| Formula | Symmetry | System | Method | Remark | Top optical phonon [cm⁻¹] |
|---|---|---|---|---|---|
| corundum V2O3 | R-3c | +1% biaxial strain in the (11-20) plane | r2SCAN | doubtful; without LO-TO splitting | 556 |
| tetragonal Co<sub>2</sub>Ni<sub>3</sub>Ag | P4/mmm, no. 123 | - | EAM (force field) | without LO-TO splitting | 296 |
| Ag2 Be1 Se4 Ti1 | No. 82 | at 2 GPa | PBEsol | without LO-TO splitting | 483 |
| tetragonal Mg<sub>2</sub>HgBe<sub>2</sub>S<sub>5</sub> | I-4m2, no. 119 | at 1.5 GPa | r2SCAN | without LO-TO splitting | 580 |
| GeSi5 | P3m1 | at 0.5 GPa | r2SCAN | without LO-TO splitting | 510 |
| tetragonal MnPdCuGe<sub>2</sub> | I-4m2, no. 119 | - | HSE06 | without LO-TO splitting | 307 |
| K6Ag2IBr3 | C2 | - | r2SCAN | without LO-TO splitting | 133 |
| monoclinic Li<sub>2</sub>Mg<sub>2</sub>AlGaO<sub>6</sub> | C2, no. 5 | - | r2SCAN | without LO-TO splitting | 627 |
| rhombohedral ordered RbBr<sub>0.5</sub>I<sub>0.5</sub> | R-3m, no. 166 | - | PET-OMAD-S (machine-learned potential) | without LO-TO splitting | 85 |
| cubic Mg<sub>7</sub>Ga | Fm-3m, no. 225 | - | PET-MAD-S 1.6 (machine-learned potential) | without LO-TO splitting | 281 |
| monoclinic Al<sub>2</sub>BiSbTe<sub>4</sub> | P2/m, no. 10 | at 3 GPa | PBEsol | without LO-TO splitting | 272 |
| tetragonal Ag<sub>2</sub>CaSnS<sub>4</sub> | I-42m, no. 121 | - | r2SCAN | without LO-TO splitting | 344 |
| NiPd2Zn | Fm-3m | - | PET-OMat-S (machine-learned potential) | without LO-TO splitting | 202 |
| SrCaPtZn | F-43m | - | SG4 | without LO-TO splitting | 182 |
| tetragonal Rh<sub>2</sub>ZnGe | P4/mmm, no. 123 | - | PET-MAD-S 1.6 (machine-learned potential) | without LO-TO splitting | 232 |
| triclinic Mg<sub>5</sub>ZnS<sub>2</sub>Se<sub>2</sub>Te<sub>2</sub> | P1, no. 1 | - | r2SCAN | without LO-TO splitting | 337 |